Relaxed structures from a DFT study of the reaction O-SnBr3* + H2O → O-SnBr2(OH)* + HBr (co-reactant's ligand exchange; following O-H* + SnBr4 → O-SnBr3* + HBr; the grafted Sn is bonded to one O and two OH of the surface) on hydroxylated β-Ga2O3(010), with 5.8 terminal OH and 5.8 bridging OH per nm²

They can include metastable forms and reference structures, such as a clean host or a free molecule. Learned potentials proposed many of the starting structures, and made any amorphous part.

A slab (Br3Ga48H33O89Sn), relaxed in r2SCAN+rVV10 with the first 64 atoms held:
174
Lattice="11.595 0 0 -2.9132 11.8541 0 0 0 30" pbc="T T F"
H 0.086 2.013 6
H 5.876 2.017 6.003
H 3.481 5.823 6.08
H 9.279 5.826 6.08
H 0.776 6.104 6.14
H 6.575 6.106 6.142
H 3.143 9.469 6.338
H 8.938 9.467 6.337
O 2.661 6.245 6.365
O 8.458 6.245 6.366
O -0.102 5.953 6.536
O 5.697 5.956 6.537
O 2.764 10.25 6.752
O 8.56 10.249 6.75
O -0.211 1.915 6.909
O 5.583 1.913 6.912
H -0.789 7.461 7.335
H 5.008 7.463 7.335
H 4.661 0.448 7.402
H 10.461 0.448 7.402
H -1.98 11.414 7.382
H 3.818 11.414 7.382
H 4.384 3.201 7.571
H 10.173 3.206 7.567
Ga 0.117 4.928 8.009
Ga 5.914 4.929 8.009
Ga 2.827 6.977 7.999
Ga 8.624 6.977 8
O 1.466 0.061 8.066
O 7.263 0.061 8.067
O -1.32 7.886 8.054
O 4.477 7.888 8.054
O 1.3 11.826 8.139
O 7.098 11.827 8.137
O 1.547 3.789 8.156
O 7.344 3.789 8.156
O 4.306 3.982 8.152
O 10.102 3.982 8.155
O 1.374 8.075 8.207
O 7.172 8.075 8.207
Ga 1.709 9.922 8.244
Ga 7.506 9.922 8.243
Ga 1.116 1.959 8.26
Ga 6.912 1.959 8.261
Ga 2.921 4.041 9.534
Ga 8.717 4.042 9.535
Ga 4.236 1.048 9.645
Ga 10.034 1.049 9.644
O 2.686 2.036 9.598
O 8.483 2.036 9.598
O 0.06 5.902 9.586
O 5.857 5.903 9.587
O 2.857 5.961 9.554
O 8.654 5.961 9.555
Ga -0.029 7.827 9.558
Ga 5.768 7.827 9.558
O 0.17 9.835 9.603
O 5.967 9.835 9.604
Ga -1.381 10.825 9.586
Ga 4.416 10.825 9.586
O 2.834 9.941 9.747
O 8.632 9.941 9.747
O 0.026 1.931 9.768
O 5.823 1.93 9.769
O -1.292 7.886 11.038
O 4.509 7.875 11.045
O 1.541 3.849 11.133
O 7.337 3.853 11.137
O 4.154 3.985 11.052
O 9.941 3.979 11.055
Ga -0.041 4.837 11.07
Ga 5.765 4.854 11.094
Ga 2.896 7.009 11.058
Ga 8.699 7.003 11.072
O 1.328 8.017 11.135
O 7.128 8.008 11.137
O 4.276 0.05 11.189
O 10.069 0.047 11.185
Ga 1.327 1.873 11.22
Ga 7.125 1.874 11.217
Ga 1.546 9.994 11.207
Ga 7.345 9.991 11.21
O -1.4 11.82 11.151
O 4.393 11.815 11.156
Ga 2.986 4.047 12.561
Ga 8.773 4.05 12.581
O 0.039 5.902 12.57
O 5.843 5.889 12.62
O 2.813 5.966 12.571
O 8.619 5.969 12.593
Ga -0.13 7.822 12.564
Ga 5.684 7.805 12.565
O 0.09 9.817 12.639
O 5.891 9.792 12.644
Ga 4.35 1.069 12.729
Ga 10.146 1.065 12.729
O 0.17 1.917 12.742
O 5.965 1.926 12.745
O 2.777 2.064 12.661
O 8.566 2.056 12.651
O 2.706 9.939 12.74
O 8.508 9.942 12.736
Ga -1.483 10.821 12.705
Ga 4.324 10.802 12.704
O 4.269 4.027 14.031
O 10.059 3.994 14.024
O 4.403 7.85 14.038
O -1.413 7.879 14.018
Ga 0.046 4.883 14.087
Ga 2.797 7.005 14.079
Ga 8.617 6.96 14.141
O 1.234 7.967 14.131
O 7.063 7.955 14.148
O 10.064 0.02 14.241
Ga 7.228 1.887 14.23
O 1.606 3.895 14.16
O 7.429 3.915 14.182
Ga 5.868 4.894 14.178
Ga 1.428 9.971 14.211
Ga 7.248 9.96 14.224
O 4.282 0.049 14.268
Ga 1.402 1.894 14.263
O -1.423 11.829 14.26
O 4.361 11.809 14.255
Ga 3.133 4.025 15.499
Ga 5.572 7.843 15.509
Ga -0.293 7.859 15.528
O 5.839 2.027 15.632
O 8.592 2.123 15.598
O 2.801 2.184 15.635
Ga 8.97 3.98 15.574
O 2.752 5.906 15.575
O 0.087 5.964 15.583
O 0.065 9.713 15.59
O 5.824 9.682 15.593
O 0.041 1.932 15.667
O 8.673 5.894 15.666
O 5.842 5.957 15.693
O 2.751 9.837 15.703
O 8.543 9.897 15.724
Ga 10.018 0.999 15.817
Ga 4.243 1.064 15.811
Ga -1.406 10.794 15.8
Ga 4.379 10.791 15.802
H -0.075 2.742 16.21
H -0.358 5.472 16.314
H 3.121 6.398 16.337
H 9.163 6.397 16.376
H 6.274 2.268 16.468
H 2.212 10.103 16.468
H 8.009 10.267 16.468
O 10.401 4.012 16.82
O 4.335 7.408 17.047
O -1.281 7.518 17.041
O 4.103 4.271 17.122
O 7.297 11.808 17.273
O 4.401 0.173 17.389
O -1.169 11.504 17.434
O 4.467 11.562 17.423
H -1.671 8.267 17.5
H 0.576 11.737 17.627
H 0.998 0.179 17.739
H 10.13 4.043 17.742
Sn 5.524 5.696 17.709
H 4.229 8.067 17.745
H 6.437 11.67 17.702
H 3.984 3.56 17.828
H 3.591 11.801 17.75
Br 7.262 3.802 18.044
Br 7.203 7.618 18.147
H 4.188 1.544 18.549
O 3.871 2.402 18.907
H 4.403 2.613 19.681
Br 4.511 5.703 20.013

A slab (Br3Ga48H33O89Sn), relaxed in r2SCAN+rVV10 with the first 64 atoms held:
174
Lattice="11.595 0 0 -2.9132 11.8541 0 0 0 30" pbc="T T F"
H 0.086 2.013 6
H 5.876 2.017 6.003
H 3.481 5.823 6.08
H 9.279 5.826 6.08
H 0.776 6.104 6.14
H 6.575 6.106 6.142
H 3.143 9.469 6.338
H 8.938 9.467 6.337
O 2.661 6.245 6.365
O 8.458 6.245 6.366
O -0.102 5.953 6.536
O 5.697 5.956 6.537
O 2.764 10.25 6.752
O 8.56 10.249 6.75
O -0.211 1.915 6.909
O 5.583 1.913 6.912
H -0.789 7.461 7.335
H 5.008 7.463 7.335
H 4.661 0.448 7.402
H 10.461 0.448 7.402
H -1.98 11.414 7.382
H 3.818 11.414 7.382
H 4.384 3.201 7.571
H 10.173 3.206 7.567
Ga 0.117 4.928 8.009
Ga 5.914 4.929 8.009
Ga 2.827 6.977 7.999
Ga 8.624 6.977 8
O 1.466 0.061 8.066
O 7.263 0.061 8.067
O -1.32 7.886 8.054
O 4.477 7.888 8.054
O 1.3 11.826 8.139
O 7.098 11.827 8.137
O 1.547 3.789 8.156
O 7.344 3.789 8.156
O 4.306 3.982 8.152
O 10.102 3.982 8.155
O 1.374 8.075 8.207
O 7.172 8.075 8.207
Ga 1.709 9.922 8.244
Ga 7.506 9.922 8.243
Ga 1.116 1.959 8.26
Ga 6.912 1.959 8.261
Ga 2.921 4.041 9.534
Ga 8.717 4.042 9.535
Ga 4.236 1.048 9.645
Ga 10.034 1.049 9.644
O 2.686 2.036 9.598
O 8.483 2.036 9.598
O 0.06 5.902 9.586
O 5.857 5.903 9.587
O 2.857 5.961 9.554
O 8.654 5.961 9.555
Ga -0.029 7.827 9.558
Ga 5.768 7.827 9.558
O 0.17 9.835 9.603
O 5.967 9.835 9.604
Ga -1.381 10.825 9.586
Ga 4.416 10.825 9.586
O 2.834 9.941 9.747
O 8.632 9.941 9.747
O 0.026 1.931 9.768
O 5.823 1.93 9.769
O 4.156 3.988 11.049
O -1.292 7.887 11.038
O 4.51 7.875 11.047
O 1.54 3.852 11.13
O 7.338 3.852 11.137
O 9.943 3.98 11.055
Ga -0.041 4.841 11.072
Ga 5.768 4.855 11.095
Ga 2.895 7.011 11.057
Ga 8.699 7.004 11.071
O 1.328 8.018 11.136
O 7.127 8.008 11.139
O 4.276 0.049 11.187
O 10.069 0.045 11.186
Ga 1.327 1.872 11.217
Ga 7.126 1.873 11.217
Ga 1.547 9.994 11.21
Ga 7.345 9.99 11.211
O -1.401 11.818 11.152
O 4.394 11.813 11.156
Ga 8.775 4.049 12.58
Ga 2.985 4.051 12.552
O 0.042 5.906 12.573
O 5.843 5.889 12.623
O 2.811 5.971 12.573
O 8.618 5.968 12.59
Ga -0.13 7.826 12.566
Ga 5.682 7.805 12.569
O 0.092 9.815 12.643
O 5.893 9.789 12.65
Ga 4.35 1.073 12.723
Ga 10.146 1.058 12.733
O 0.165 1.918 12.735
O 5.968 1.926 12.743
O 2.775 2.068 12.65
O 8.569 2.054 12.652
O 2.708 9.932 12.742
O 8.507 9.94 12.74
Ga -1.481 10.817 12.706
Ga 4.323 10.8 12.704
O 4.268 4.024 14.021
O 10.057 4.004 14.026
O 4.402 7.848 14.046
O -1.416 7.878 14.016
Ga 0.044 4.893 14.094
Ga 2.791 7.009 14.082
Ga 8.617 6.953 14.139
O 1.232 7.979 14.146
Ga 1.398 1.894 14.249
Ga 7.232 1.883 14.23
O 1.603 3.898 14.155
O 7.431 3.913 14.18
Ga 5.868 4.887 14.178
O 7.062 7.947 14.157
Ga 1.435 9.977 14.224
Ga 7.253 9.953 14.231
O 4.284 0.05 14.252
O 10.072 0.016 14.251
O -1.425 11.834 14.253
O 4.373 11.807 14.253
Ga 3.12 4.018 15.476
Ga 5.57 7.829 15.517
Ga -0.306 7.874 15.533
O 0.034 1.963 15.645
O 5.841 2.031 15.621
O 8.596 2.126 15.599
O 2.805 2.167 15.608
Ga 8.967 3.984 15.576
O 2.747 5.9 15.571
O 0.084 5.976 15.588
O 0.046 9.729 15.602
O 5.837 9.67 15.605
O 5.826 5.935 15.706
O 8.661 5.894 15.669
O 2.746 9.863 15.723
O 8.563 9.898 15.736
Ga 10.028 1.011 15.818
Ga 4.253 1.061 15.803
Ga -1.399 10.837 15.815
Ga 4.39 10.785 15.801
H -0.072 2.765 16.201
H -0.36 5.479 16.318
H 3.125 6.391 16.33
H 9.165 6.398 16.372
H 6.257 2.288 16.461
H 2.214 10.249 16.454
H 8.012 10.256 16.47
O 10.396 4.024 16.822
O 4.33 7.393 17.045
O -1.31 7.517 17.035
O 4.104 4.206 17.104
O 4.482 0.037 17.278
O 7.339 11.837 17.29
O 4.539 11.573 17.41
O -1.307 11.727 17.395
H -1.758 8.257 17.455
H 0.698 0.027 17.702
H 10.13 4.056 17.746
Sn 5.503 5.665 17.721
H 4.201 8.051 17.74
H 0.721 11.725 17.717
H 6.475 11.684 17.709
H 6.594 0.001 17.752
H 3.652 3.678 17.805
H 2.15 1.771 17.89
Br 7.247 3.79 18.05
Br 7.177 7.584 18.201
O 2.367 2.586 18.381
H 2.292 2.363 19.313
Br 4.393 5.651 19.974

A slab (Br3Ga48H33O89Sn), relaxed in r2SCAN+rVV10 with the first 64 atoms held:
174
Lattice="11.595 0 0 -2.9132 11.8541 0 0 0 30" pbc="T T F"
H 0.086 2.013 6
H 5.876 2.017 6.003
H 3.481 5.823 6.08
H 9.279 5.826 6.08
H 0.776 6.104 6.14
H 6.575 6.106 6.142
H 3.143 9.469 6.338
H 8.938 9.467 6.337
O 2.661 6.245 6.366
O 8.458 6.245 6.366
O -0.102 5.953 6.536
O 5.697 5.956 6.538
O 8.56 10.249 6.75
O 2.764 10.25 6.752
O -0.211 1.915 6.909
O 5.583 1.913 6.912
H -0.789 7.461 7.334
H 5.008 7.463 7.335
H 4.661 0.448 7.402
H 10.461 0.448 7.402
H -1.98 11.414 7.382
H 3.818 11.414 7.382
H 4.384 3.201 7.571
H 10.173 3.206 7.567
Ga 0.117 4.928 8.009
Ga 5.914 4.929 8.009
Ga 2.827 6.977 7.999
Ga 8.624 6.977 8
O 1.466 0.061 8.066
O 7.262 0.062 8.067
O -1.32 7.886 8.054
O 4.476 7.888 8.054
O 1.3 11.826 8.138
O 7.098 11.827 8.137
O 1.547 3.789 8.156
O 7.344 3.789 8.156
O 4.306 3.982 8.152
O 10.102 3.982 8.155
O 1.374 8.075 8.206
O 7.172 8.075 8.206
Ga 1.709 9.922 8.244
Ga 7.506 9.922 8.244
Ga 1.116 1.959 8.26
Ga 6.912 1.959 8.261
Ga 2.921 4.041 9.534
Ga 8.717 4.042 9.535
Ga 4.236 1.048 9.644
Ga 10.034 1.049 9.644
O 2.686 2.036 9.598
O 8.483 2.036 9.598
O 0.06 5.902 9.586
O 5.857 5.903 9.587
O 2.857 5.961 9.554
O 8.654 5.961 9.554
Ga -0.03 7.827 9.558
Ga 5.768 7.827 9.558
O 0.17 9.834 9.603
O 5.967 9.835 9.604
Ga -1.381 10.825 9.586
Ga 4.416 10.825 9.586
O 2.834 9.941 9.747
O 8.632 9.941 9.747
O 0.026 1.931 9.768
O 5.823 1.93 9.769
O -1.294 7.891 11.036
O 4.51 7.871 11.046
O 1.544 3.852 11.133
O 7.338 3.856 11.138
O 4.15 3.994 11.069
O 9.942 3.979 11.059
Ga -0.037 4.835 11.069
Ga 5.764 4.858 11.103
Ga 2.896 7.006 11.06
Ga 8.7 7.004 11.067
O 1.329 8.013 11.132
O 7.126 8.004 11.136
O -1.399 11.825 11.143
O 4.281 0.047 11.186
O 10.069 0.049 11.187
Ga 1.331 1.883 11.213
Ga 7.122 1.878 11.218
Ga 1.55 9.991 11.208
Ga 7.339 9.991 11.206
O 4.391 11.818 11.154
O 2.785 2.064 12.647
Ga 2.995 4.058 12.598
Ga 8.77 4.052 12.583
O 0.03 5.903 12.57
O 5.833 5.877 12.642
O 2.804 5.977 12.58
O 8.617 5.968 12.587
Ga -0.125 7.821 12.56
Ga 5.684 7.799 12.563
O 0.101 9.807 12.632
O 5.893 9.798 12.639
Ga 4.36 1.067 12.723
Ga 10.147 1.063 12.732
O 0.168 1.923 12.743
O 5.967 1.94 12.75
O 8.569 2.059 12.653
O 2.714 9.923 12.737
O 8.505 9.941 12.727
Ga -1.475 10.799 12.676
Ga 4.322 10.802 12.7
O 10.053 3.988 14.037
O -1.416 7.889 14.008
O 4.401 7.863 14.034
O 1.594 3.895 14.136
O 4.204 4.064 14.121
Ga 0.039 4.875 14.081
Ga 2.798 7.009 14.09
Ga 8.609 6.975 14.119
O 1.229 7.971 14.146
O 7.058 7.969 14.129
O 4.311 0.038 14.248
Ga 1.442 1.877 14.212
Ga 7.25 1.887 14.233
O 7.417 3.916 14.198
Ga 5.83 4.874 14.208
Ga 1.444 9.972 14.22
Ga 7.247 9.976 14.214
O -1.394 11.808 14.214
O 4.384 11.812 14.247
O 10.088 0.039 14.259
Ga -0.298 7.864 15.519
Ga 5.578 7.853 15.488
O 5.878 2.007 15.633
O 2.829 2.132 15.58
O 8.637 2.136 15.596
Ga 2.991 4.023 15.605
Ga 8.95 4.003 15.58
O 0.048 5.948 15.597
O 8.643 5.929 15.648
O 2.76 5.976 15.623
O 0.056 9.72 15.606
O 5.845 9.689 15.595
O 5.872 5.974 15.707
O 2.754 9.864 15.721
O 8.555 9.874 15.72
Ga 10.077 1.047 15.835
Ga 4.276 1.058 15.797
O 0.17 1.891 15.755
Ga -1.406 10.802 15.762
Ga 4.395 10.798 15.799
H -0.546 5.476 16.253
H 3.224 6.476 16.328
H 0.725 1.413 16.422
H 9.142 6.427 16.355
H 8.003 10.25 16.446
H 6.278 2.285 16.474
H 2.218 10.237 16.454
H 0.72 3.523 16.897
O 10.287 4.159 16.899
O -1.283 7.52 17.038
O 1.523 4.05 17.093
O 4.232 4.217 17.108
H 1.201 4.965 17.093
O 4.411 7.444 17.056
O 4.465 0.045 17.284
O -1.414 11.846 17.257
O 7.322 11.818 17.279
O 4.53 11.565 17.418
H -1.738 8.258 17.452
Sn 5.598 5.715 17.722
H 4.284 8.112 17.741
H 6.447 11.687 17.684
H 0.691 11.789 17.715
H 9.907 4.346 17.763
H -2.234 11.709 17.755
H 3.671 11.845 17.76
H 3.789 3.9 17.908
Br 7.27 3.789 18.099
Br 7.262 7.592 18.29
Br 4.378 5.69 19.928

A slab (Br2Ga48H32O89Sn), relaxed in r2SCAN+rVV10 with the first 64 atoms held:
172
Lattice="11.595 0 0 -2.9132 11.8541 0 0 0 30" pbc="T T F"
H 0.086 2.013 6
H 5.876 2.017 6.003
H 3.481 5.823 6.08
H 9.279 5.826 6.08
H 0.776 6.104 6.14
H 6.575 6.106 6.142
H 3.143 9.469 6.338
H 8.938 9.467 6.337
O 2.661 6.245 6.365
O 8.458 6.245 6.366
O -0.102 5.953 6.536
O 5.697 5.956 6.537
O 2.764 10.25 6.752
O 8.56 10.249 6.75
O -0.211 1.915 6.909
O 5.583 1.913 6.912
H -0.789 7.461 7.335
H 5.008 7.463 7.335
H 4.661 0.448 7.402
H 10.461 0.448 7.402
H -1.98 11.414 7.382
H 3.818 11.414 7.382
H 4.384 3.201 7.571
H 10.173 3.206 7.567
Ga 0.117 4.928 8.009
Ga 5.914 4.929 8.009
Ga 2.827 6.977 7.999
Ga 8.624 6.977 8
O 1.466 0.061 8.066
O 7.263 0.061 8.067
O -1.32 7.886 8.054
O 4.477 7.888 8.054
O 1.3 11.826 8.139
O 7.098 11.827 8.137
O 1.547 3.789 8.156
O 7.344 3.789 8.156
O 4.306 3.982 8.152
O 10.102 3.982 8.155
O 1.374 8.075 8.207
O 7.172 8.075 8.207
Ga 1.709 9.922 8.244
Ga 7.506 9.922 8.243
Ga 1.116 1.959 8.26
Ga 6.912 1.959 8.261
Ga 2.921 4.041 9.534
Ga 8.717 4.042 9.535
Ga 4.236 1.048 9.645
Ga 10.034 1.049 9.644
O 2.686 2.036 9.598
O 8.483 2.036 9.598
O 0.06 5.902 9.586
O 5.857 5.903 9.587
O 2.857 5.961 9.554
O 8.654 5.961 9.555
Ga -0.029 7.827 9.558
Ga 5.768 7.827 9.558
O 0.17 9.835 9.603
O 5.967 9.835 9.604
Ga -1.381 10.825 9.586
Ga 4.416 10.825 9.586
O 2.834 9.941 9.747
O 8.632 9.941 9.747
O 0.026 1.931 9.768
O 5.823 1.93 9.769
O 4.151 3.982 11.05
O -1.288 7.885 11.04
O 1.54 3.851 11.133
O 7.338 3.851 11.132
O 9.945 3.976 11.054
Ga -0.041 4.839 11.071
Ga 5.764 4.85 11.084
Ga 2.901 7.005 11.066
Ga 8.699 7.011 11.065
O 4.512 7.876 11.055
O 1.333 8.016 11.137
O 7.127 8.009 11.143
O 4.277 0.05 11.188
O 10.07 0.045 11.184
Ga 1.325 1.87 11.22
Ga 7.125 1.873 11.214
Ga 1.55 9.994 11.211
Ga 7.346 9.987 11.213
O -1.4 11.817 11.154
O 4.392 11.815 11.155
O 8.569 2.056 12.647
Ga 2.976 4.046 12.555
Ga 8.776 4.048 12.574
O 0.05 5.903 12.572
O 5.837 5.884 12.606
O 2.827 5.97 12.589
O 8.619 5.965 12.578
Ga -0.114 7.823 12.562
Ga 5.672 7.805 12.594
O 0.095 9.814 12.645
O 5.896 9.794 12.645
Ga 4.348 1.074 12.725
Ga 10.147 1.063 12.724
O 0.166 1.919 12.74
O 5.962 1.937 12.74
O 2.766 2.059 12.659
O 2.71 9.935 12.744
O 8.509 9.947 12.743
Ga -1.478 10.82 12.712
Ga 4.326 10.801 12.703
O 4.257 3.969 14.015
O 10.058 4.014 14.027
O -1.405 7.867 14.01
Ga 0.052 4.895 14.094
Ga 5.851 4.851 14.132
Ga 2.834 7.016 14.102
Ga 8.619 6.961 14.113
O 4.436 7.863 14.091
O 1.252 7.967 14.147
O 10.067 0.03 14.242
Ga 7.226 1.888 14.221
O 1.598 3.888 14.165
O 7.435 3.911 14.164
O 7.076 7.957 14.16
Ga 1.438 9.972 14.224
Ga 7.241 9.97 14.227
O 4.362 11.819 14.243
O 4.275 0.054 14.257
Ga 1.4 1.894 14.263
O -1.425 11.833 14.268
Ga 3.136 4.022 15.492
Ga -0.298 7.868 15.525
O 8.585 2.133 15.604
Ga 8.957 3.985 15.565
O 2.731 5.878 15.576
O 5.724 5.886 15.619
O 0.065 5.977 15.598
Ga 5.666 7.845 15.593
O 0.046 9.71 15.591
O 5.828 9.714 15.587
O 0.036 1.943 15.663
O 5.849 2.045 15.65
O 2.806 2.188 15.663
O 8.648 5.912 15.665
O 2.729 9.881 15.736
O 8.535 9.904 15.74
Ga 10.014 1.009 15.815
Ga 4.25 1.061 15.81
Ga -1.409 10.809 15.816
Ga 4.375 10.797 15.793
H -0.081 2.759 16.195
H -0.369 5.464 16.324
H 3.132 6.38 16.326
H 9.223 6.392 16.324
H 6.361 2.049 16.474
H 2.192 10.277 16.456
H 7.995 10.292 16.47
O 10.399 4.036 16.812
O 4.237 7.372 17.031
O -1.373 7.561 17.018
O 4.085 4.294 17.18
H 7.672 7.345 17.231
O 4.456 0.068 17.306
O 7.298 11.838 17.287
O 6.729 7.509 17.355
O -1.214 11.534 17.449
O 4.461 11.675 17.366
H -1.648 8.347 17.499
Sn 5.565 5.786 17.631
H 0.892 0.118 17.745
H 10.127 4.028 17.734
H 4.06 8.004 17.738
H 6.431 11.694 17.7
H 0.658 11.759 17.683
H 3.578 11.797 17.744
H 3.942 3.648 17.881
Br 7.343 3.983 18.054
Br 4.841 6.004 20.008

A slab (Br2Ga48H32O89Sn), relaxed in r2SCAN+rVV10 with the first 64 atoms held:
172
Lattice="11.595 0 0 -2.9132 11.8541 0 0 0 30" pbc="T T F"
H 0.086 2.013 6
H 5.876 2.017 6.003
H 3.481 5.823 6.08
H 9.279 5.826 6.08
H 0.776 6.104 6.14
H 6.575 6.106 6.142
H 3.143 9.469 6.338
H 8.938 9.467 6.337
O 2.661 6.245 6.365
O 8.458 6.245 6.366
O -0.102 5.953 6.536
O 5.697 5.956 6.537
O 2.764 10.25 6.752
O 8.56 10.249 6.75
O -0.211 1.915 6.909
O 5.583 1.913 6.912
H -0.789 7.461 7.335
H 5.008 7.463 7.335
H 4.661 0.448 7.402
H 10.461 0.448 7.402
H -1.98 11.414 7.382
H 3.818 11.414 7.382
H 4.384 3.201 7.571
H 10.173 3.206 7.567
Ga 0.117 4.928 8.009
Ga 5.914 4.929 8.009
Ga 2.827 6.977 7.999
Ga 8.624 6.977 8
O 1.466 0.061 8.066
O 7.263 0.061 8.067
O -1.32 7.886 8.054
O 4.477 7.888 8.054
O 1.3 11.826 8.139
O 7.098 11.827 8.137
O 1.547 3.789 8.156
O 7.344 3.789 8.156
O 4.306 3.982 8.152
O 10.102 3.982 8.155
O 1.374 8.075 8.207
O 7.172 8.075 8.207
Ga 1.709 9.922 8.244
Ga 7.506 9.922 8.243
Ga 1.116 1.959 8.26
Ga 6.912 1.959 8.261
Ga 2.921 4.041 9.534
Ga 8.717 4.042 9.535
Ga 4.236 1.048 9.645
Ga 10.034 1.049 9.644
O 2.686 2.036 9.598
O 8.483 2.036 9.598
O 0.06 5.902 9.586
O 5.857 5.903 9.587
O 2.857 5.961 9.554
O 8.654 5.961 9.555
Ga -0.029 7.827 9.558
Ga 5.768 7.827 9.558
O 0.17 9.835 9.603
O 5.967 9.835 9.604
Ga -1.381 10.825 9.586
Ga 4.416 10.825 9.586
O 2.834 9.941 9.747
O 8.632 9.941 9.747
O 0.026 1.931 9.768
O 5.823 1.93 9.769
O -1.288 7.885 11.039
O 1.54 3.851 11.134
O 7.337 3.85 11.131
O 4.152 3.983 11.05
O 9.945 3.976 11.052
Ga -0.041 4.84 11.072
Ga 5.765 4.851 11.085
Ga 2.9 7.006 11.064
Ga 8.699 7.01 11.067
O 4.511 7.877 11.054
O 1.332 8.016 11.136
O 7.127 8.011 11.143
O 4.276 0.049 11.188
O 10.069 0.044 11.183
Ga 1.326 1.871 11.22
Ga 7.125 1.872 11.213
Ga 1.549 9.994 11.211
Ga 7.346 9.988 11.214
O -1.4 11.818 11.153
O 4.391 11.814 11.155
O 8.568 2.052 12.647
Ga 2.978 4.047 12.555
Ga 8.776 4.047 12.573
O 0.048 5.902 12.574
O 5.837 5.887 12.607
O 2.827 5.971 12.585
O 8.617 5.962 12.578
Ga -0.118 7.823 12.565
Ga 5.673 7.809 12.59
O 0.093 9.815 12.645
Ga 4.345 1.069 12.726
Ga 10.147 1.062 12.723
O 0.166 1.917 12.74
O 5.961 1.928 12.739
O 2.768 2.06 12.661
O 5.895 9.797 12.65
O 2.708 9.936 12.745
O 8.509 9.954 12.745
Ga -1.477 10.824 12.712
Ga 4.324 10.802 12.704
O 4.259 3.976 14.018
O 10.064 4.004 14.023
O -1.417 7.869 14.002
Ga 0.05 4.9 14.099
Ga 5.855 4.852 14.132
Ga 2.827 7.017 14.098
Ga 8.613 6.95 14.121
O 4.433 7.865 14.086
O 1.244 7.964 14.144
O 10.064 0.032 14.245
Ga 7.225 1.888 14.219
O 1.596 3.888 14.165
O 7.431 3.904 14.154
O 7.076 7.964 14.152
Ga 1.432 9.964 14.224
Ga 7.249 9.971 14.232
O 4.275 0.05 14.261
Ga 1.4 1.899 14.262
O -1.42 11.84 14.266
O 4.361 11.817 14.25
Ga 3.133 4.026 15.492
Ga -0.331 7.863 15.531
O 5.844 2.052 15.644
O 8.579 2.137 15.609
Ga 8.962 3.988 15.558
O 2.728 5.877 15.569
O 5.727 5.894 15.622
O 8.627 5.883 15.644
O 0.064 5.978 15.607
Ga 5.67 7.842 15.572
O 0.041 9.703 15.593
O 5.835 9.708 15.607
O 0.04 1.941 15.672
O 2.809 2.193 15.668
O 2.729 9.872 15.734
Ga 10.012 1.017 15.812
Ga 4.25 1.061 15.81
O 8.539 9.937 15.757
Ga -1.395 10.822 15.818
Ga 4.374 10.788 15.794
H -0.079 2.757 16.204
H -0.399 5.471 16.321
H 3.134 6.384 16.315
H 9.101 6.413 16.354
H 6.346 2.101 16.472
H 2.194 10.267 16.456
H 7.997 10.362 16.467
O 10.392 4.026 16.816
O 4.209 7.358 17.02
O -1.426 7.543 16.995
O 4.067 4.315 17.199
O 4.48 0.079 17.311
O 6.814 7.451 17.269
H -1.909 8.309 17.32
O 7.273 11.839 17.285
O -1.181 11.579 17.435
O 4.469 11.618 17.393
Sn 5.566 5.79 17.626
H 0.952 0.219 17.712
H 10.111 4.051 17.736
H 3.957 7.975 17.717
H 6.394 11.717 17.684
H 0.683 11.768 17.691
H 3.585 11.796 17.745
H 4.005 3.61 17.854
H 6.761 8.143 17.939
Br 7.295 3.958 18.074
Br 4.931 6.155 20.018
